Computed values

Within MS1, MgCN₂ (R3̄m) (under uniaxial strain of -1% in the [112̄0] direction) is found to have a volume per atom of 10.9 Å^3/atom.
Hf₄ZnP (I422) was studied in r²SCAN+D3(BJ), where its formation energy per atom equals -0.69 eV per atom.
Within MACE-MPA-0 (machine-learned potential), Cd2Mg3ZnSe6 (P1) is found to have a wavenumber of the lowest-lying optical phonon at the Brillouin zone centre (negative if imaginary) of 41.90 1/cm.
CaAg₂Ga₃ (P6/mmm) (at the lattice parameters of CaPd₂Ga₃) was studied in r²SCAN, where its N(E) within ~0.2 eV of EF equals 0.226 states/eV per atom, its direction-averaged Drude plasma frequency equals 6.350 eV, its bare in-plane plasma frequency ωp,ab equals 6.368 eV, its Drude plasma frequency for light polarized along c equals 6.315 eV, its product of resistivity and electron mean free path, averaged over directions equals 13.37 10⁻¹⁶ Ω m² and its basal-plane resistivity scaling figure of merit (ρ0λ) equals 13.22 10⁻¹⁶ Ω m².
Within PET-OMAD-S (machine-learned potential), CsKH₄N₂ (Pm) is found to have a wavenumber of the lowest-lying optical phonon at the Brillouin zone centre (negative if imaginary) of -96.56 1/cm.
Nb (Fd-3m) was studied in PET-OMAD-S (machine-learned potential), where its modulus of rigidity (Hill average) equals 25.10 GPa, its VRH Young's modulus equals 71.55 GPa, its energy relative to bcc equals 191.4 meV per atom, its VRH Poisson's ratio equals 0.425, its polycrystalline longitudinal sound velocity equals 4.770 km/s and its S-wave velocity of the polycrystalline material equals 1.723 km/s. In the lab, Nb (Im-3m) shows a shear modulus of 38 GPa (annealed), a longitudinal speed of sound of 5068 m/s (293 K) and a transverse speed of sound of 2.1 km/s (polycrystal, 293 K). In the lab, Nb (bcc, Im-3m) shows a Young's modulus of 104.9 GPa and a Poisson's ratio of 0.38 (293 K).
Within rSCAN, Sr3TiAl2O9 (P-3m1) (+1% biaxial strain in the (0001) plane, other dimensions held) is found to have a N(E) within ~0.4 eV of EF of 0.547 states/eV per atom.
Mn₃AuN (Pm3̄m) was studied in r²SCAN (remark: not the ground state), where its magnetic moment per atom equals 2.20 μB/atom.
HfCuSi₂ (P4/nmm) (-1.2% (001) biaxial strain) was studied in r²SCAN+SOC, where its N(E) within ~0.2 eV of EF equals 0.350 states/eV per atom, its strain-induced change in total energy equals 3.356 meV per atom and its average in-plane stress (σxx + σyy)/2 (tensile > 0) equals -3.178 GPa.
TaNbSi2C4 (P3m1) (-3% biaxial strain in the (10-10) plane) was studied in r²SCAN (remark: without LO-TO splitting), where its top zone-centre optical mode equals 797 1/cm.
Within r²SCAN, Ba₂Lu₂Ag₂SeS₅ (Cm) is found to have a mean bond length between the Lu site and its 6 nearest neighbours of 2.748 Å.
Within rVV10, Ag₂Ga₂STe₃ (P3m1) is found to have a volume per atom of 28.5 Å^3/atom.
MgTi₂O₄ (Fd3̄m) was studied in r²SCAN-L, where its volume per atom equals 10.8 Å^3/atom.
Al₂O₃ (Pnma) was studied in HSE06 (remark: doubtful: the cells may differ in a second way, such as a distortion that only some of them made, so their differences needn't come from the stated change), where its theoretical direct band gap equals 5.501 eV. When Al2O3 (α, R-3c) is measured, the band gap is 8.8 eV (300 K).
Within HSE06+D3(BJ), NdHI₂ (P6₃/mmc) (shear strain of +1.5% between the [112̄0] and [0001] directions) (remark: doubtful: the run may have ended in a false, metastable or unconverged electronic or spin state) is found to have a theoretical electronic band gap of 2.78 eV.
InAl₃P₂Sb₂ (Cm) was studied in PET-OMat-S (machine-learned potential), where its formation energy per atom equals -0.29 eV per atom.
ordered W₀.₅Mo₀.₅Pt₂ (P4/mmm) was studied in PBEsol, where its N(E) within ~0.4 eV of EF equals 0.696 states/eV per atom.
Within r²SCAN, Mg3N2 (P63/mmc) (+3% biaxial strain in the (0001) plane) is found to have a cell parameter a of 3.558 Å, a lattice parameter c of 11.90 Å, a volumetric mass density of 2.569 g/cm3, a mean nearest-neighbour distance of 2.085 Å, a shortest N–neighbor distance in the first coordination shell of 2.037 Å and a maximum distance from N to its first-shell neighbors of 2.258 Å. As measured, unstrained Mg3N2 (cubic, Ia-3) has a density of 2.71 g/cm³ (298 K).
Within LDA, MgLaNi₂Bi₂ (P3̄m1) is found to have a volume per atom of 20.5 Å^3/atom.
Within LDA, GeH (R3̄m) (remark: doubtful: it relaxed to a cell whose proportions differ from the given one's by over 8%) is found to have a volume per atom of 14.3 Å^3/atom.
Ga₄P₃N (Pm3̄m) was studied in HSE06, where its volume per atom equals 15.0 Å^3/atom.
HgSn₄S₅ (R3̄m) was studied in HSE06 (remark: doubtful: the gap is so narrow that the bands may be inverted), where its effective mass of electrons equals 0.14 m_e.
Within r²SCAN, YZrAg₄ (Cmmm) is found to have a volumetric mass density of 8.470 g/cm3, a mean nearest-neighbour distance of 2.946 Å, a cell parameter a of 5.156 Å, a cell parameter along the b axis of 9.042 Å, a lattice parameter c of 5.144 Å and a mean bond length between the Zr site and its 10 nearest neighbours of 2.991 Å.
SbAsN₂O₂ (P1) was studied in HSE06, where its volume per atom equals 17.7 Å^3/atom.